{"compound": "T′-lanthanum cuprate", "system": "+1.5% shear strain between [100] and [001]", "method": "MACE-MPA-0 (machine-learned potential)", "energy relative to the unstrained cell [meV/atom]": 0.366, "shear stress [GPa]": 0.533}
{"compound": "Ge4Si", "space_group": "Imma", "system": "-1.5% biaxial strain in the (001) plane", "method": "PBEsol", "remark": "doubtful", "energy relative to the unstrained cell [meV/atom]": 4.613}
{"compound": "SC16 gallium(III) arsenide", "space_group": "Pa-3", "system": "+3% biaxial strain in the (111) plane, other dimensions held", "method": "GFN1-xTB (tight binding)", "energy relative to the unstrained cell [meV/atom]": 14.30, "mean in-plane stress, positive in tension [GPa]": 3.237}
{"compound": "half-Heusler TiPtGe", "system": "+1.6% biaxial strain in the (001) plane, other dimensions held", "method": "PET-MAD-S 1.6+D3(BJ) (machine-learned potential)", "energy relative to the unstrained cell [meV/atom]": 9.374, "mean in-plane stress, positive in tension [GPa]": 5.259}
{"compound": "Ga2AlAsSb2", "space_group": "Imm2", "system": "-2% biaxial strain in the (001) plane", "method": "PBE", "energy relative to the unstrained cell [meV/atom]": 6.530, "mean in-plane stress, positive in tension [GPa]": -1.857}
{"compound": "GaAlNP", "space_group": "P3m1", "system": "+2% biaxial strain in the (0001) plane, other dimensions held", "method": "LDA", "energy relative to the unstrained cell [meV/atom]": 10.21, "mean in-plane stress, positive in tension [GPa]": 5.324}
{"compound": "MoGeSi", "space_group": "I4mm", "system": "+4.5% uniaxial strain along [110], other dimensions held", "method": "PET-OMAD-S (machine-learned potential)", "energy relative to the unstrained cell [meV/atom]": 30.48, "uniaxial stress, positive in tension [GPa]": 14.63}
{"compound": "Mg2Cd2S3Se", "space_group": "Cmmm", "system": "+2% biaxial strain in the (010) plane, other dimensions held", "method": "PBEsol+D3(BJ)", "energy relative to the unstrained cell [meV/atom]": 9.398, "mean in-plane stress, positive in tension [GPa]": 3.742}
{"compound": "HfSSe", "space_group": "P3m1", "system": "-3.6% biaxial strain in the (0001) plane, other dimensions held", "method": "PBE+D3(BJ)", "energy relative to the unstrained cell [meV/atom]": 33.52, "mean in-plane stress, positive in tension [GPa]": -6.409}
{"compound": "ZrHfSiO6", "space_group": "P2", "system": "+1.5% uniaxial strain along [010]", "method": "PBEsol", "energy relative to the unstrained cell [meV/atom]": 0.615, "uniaxial stress, positive in tension [GPa]": 0.678}
{"compound": "beta-Sn3N4", "space_group": "P63/m", "system": "+0.75% uniaxial strain along [11-20]", "method": "PBE", "energy relative to the unstrained cell [meV/atom]": 0.217, "uniaxial stress, positive in tension [GPa]": 0.603}
{"compound": "BiSbSeTe2", "space_group": "P21/m", "system": "+2.4% biaxial strain in the (010) plane, other dimensions held", "method": "PBE+D3(BJ)", "energy relative to the unstrained cell [meV/atom]": 8.138, "mean in-plane stress, positive in tension [GPa]": 1.582}
{"compound": "BiAsN2F2", "space_group": "C2/c", "system": "+1.5% shear strain between [001] and [010]", "method": "PET-MAD-S 1.6+D3(BJ) (machine-learned potential)", "energy relative to the unstrained cell [meV/atom]": 0.211, "shear stress [GPa]": 0.270}
{"compound": "KLaSn2O6", "space_group": "P4/mmm", "system": "+4.5% shear strain between [110] and [001]", "method": "MACE-MPA-0+D3(BJ) (machine-learned potential)", "energy relative to the unstrained cell [meV/atom]": 6.413, "shear stress [GPa]": 3.377}
{"compound": "ordered Mg0.5Zn0.5O", "space_group": "P3m1", "system": "-1.5% biaxial strain in the (0001) plane", "method": "rigid-ion Morse (force field)", "energy relative to the unstrained cell [meV/atom]": 2.742, "mean in-plane stress, positive in tension [GPa]": -2.581}
{"compound": "Ga2NP", "space_group": "P3m1", "system": "-1% biaxial strain in the (0001) plane", "method": "PET-OMAD-S (machine-learned potential)", "energy relative to the unstrained cell [meV/atom]": 2.171, "mean in-plane stress, positive in tension [GPa]": -2.180}